DFT results

DD-RSH-CAM gives scheelite-type BaWO4 (space group I41/a) a computed widest band gap in the vicinity of the Fermi level of 8.284 eV and a computed highest occupied to lowest unoccupied eigenvalue gap of 8.284 eV.
r2SCAN+D3(BJ)-ATM gives a neutral Al vacancy in In2AlN3 (space group P63mc) (48-atom cell) a computed widest band gap in the vicinity of the Fermi level of 0.385 eV and a computed highest occupied to lowest unoccupied eigenvalue gap of 0.385 eV.
HSE06 hybrid DFT gives a neutral vacant Cs site in rhombohedral CsRb2Au3As2 (space group R-3m) (32 atoms per supercell) a computed widest band gap in the vicinity of the Fermi level of 1.791 eV and a computed highest occupied to lowest unoccupied eigenvalue gap of 0.000 eV.
PBEsol+D3(BJ) predicts that Al substituting for Zn (site 1 of 2) in Cd4Zn2STe5 (space group P1) (1 in 6) has a computed widest band gap in the vicinity of the Fermi level of 0.600 eV and a computed highest occupied to lowest unoccupied eigenvalue gap of 0.000 eV.
Experiment gives CuInSe2 (I-42d) a band gap of 1.01 eV. r2SCANh gives chalcopyrite CuInSe2 (space group I-42d) a computed widest band gap in the vicinity of the Fermi level of 0.698 eV and a computed highest occupied to lowest unoccupied eigenvalue gap of 0.698 eV.
HSE06 hybrid DFT predicts that a neutral In vacancy (site 2 of 2) in InAl2Sb3 (space group Pm) (24-atom cell) has a computed widest band gap in the vicinity of the Fermi level of 1.005 eV and a computed highest occupied to lowest unoccupied eigenvalue gap of 0.000 eV.
DD-RSH-CAM gives SrCaNI (space group P63mc) a computed widest band gap in the vicinity of the Fermi level of 3.545 eV and a computed highest occupied to lowest unoccupied eigenvalue gap of 3.545 eV.
r2SCAN0 gives Cs substituting for Ba in BaCu2O2 (space group I41/amd) (1 in 6) a computed widest band gap in the vicinity of the Fermi level of 1.995 eV, a computed highest occupied to lowest unoccupied eigenvalue gap of 1.314 eV, a net spin magnetic moment per cell of 1 μ_B and a largest single-site spin moment (m_max) of 0.223 μ_B.
EV93 predicts that a Te-on-P substitution (next to 4 Ga) in orthorhombic InGa3P4 (space group Amm2) (1-in-16 replacement) has a computed widest band gap in the vicinity of the Fermi level of 1.525 eV and a computed highest occupied to lowest unoccupied eigenvalue gap of 0.000 eV.
AM05 predicts that orthorhombic Zn2AlNO2 (space group Cmc21) has a computed widest band gap in the vicinity of the Fermi level of 1.876 eV and a computed highest occupied to lowest unoccupied eigenvalue gap of 1.876 eV.
HSE06 hybrid DFT gives a neutral vacant Cd site in pyrite-type CdO2 (24 atoms per supercell) a computed widest band gap in the vicinity of the Fermi level of 3.189 eV and a computed highest occupied to lowest unoccupied eigenvalue gap of 0.000 eV.
DD-r2SCANH gives a Co-on-Ge substitution in chalcopyrite MgGeAs2 (1-in-10 replacement) (remark: doubtful: the run may have ended in a false, metastable or unconverged electronic or spin state) a computed widest band gap in the vicinity of the Fermi level of 0.550 eV, a net spin magnetic moment per cell of 1 μ_B and a largest single-site spin moment (m_max) of 1.758 μ_B.
When undoped Ca2SnO4 (Pbam) is measured, the band gap is 5.05 eV. r2SCAN meta-GGA gives an In-on-Sn substitution in orthorhombic Ca2SnO4 (space group Imma) (1-in-4 replacement) (remark: doubtful: the moment doesn't fit the electron count, so bands are partly filled on this k-mesh) a computed widest band gap in the vicinity of the Fermi level of 2.798 eV and a computed highest occupied to lowest unoccupied eigenvalue gap of 0.000 eV.
HSE06 hybrid DFT gives monoclinic Rb4HCl2Br (space group P2/m) a computed widest band gap in the vicinity of the Fermi level of 4.445 eV and a computed highest occupied to lowest unoccupied eigenvalue gap of 4.445 eV.
r2SCAN meta-GGA predicts that monoclinic SiGe5N8 (space group Pm) has a computed widest band gap in the vicinity of the Fermi level of 3.015 eV and a computed highest occupied to lowest unoccupied eigenvalue gap of 3.015 eV.
PBE0 gives a neutral Zn-on-Cd antisite (site 1 of 6) in Cd6ZnS2Se5 (space group R3m) (42-atom cell) a computed widest band gap in the vicinity of the Fermi level of 2.255 eV and a computed highest occupied to lowest unoccupied eigenvalue gap of 2.255 eV.